1. LaTaO4 in P-4m2: GGA-PBEsol mean electron effective mass 0.81 m_e